Computed values

Within r²SCAN, orthorhombic intermetallic Nb4VW3 in Pmmm is found to have a ρλ along the worst axis of 13.4 ×10⁻¹⁶ Ω m². Within r²SCAN, AgScV2O7 in C2 is found to have a second-order elastic constant C44 of 52.3 GPa, a second-order elastic constant C55 of 52.8 GPa, a second-order elastic constant C66 of 27.3 GPa, a second-order elastic constant C15 of -8.5 GPa, a second-order elastic constant C25 of 14.6 GPa and a second-order elastic constant C35 of 13.9 GPa.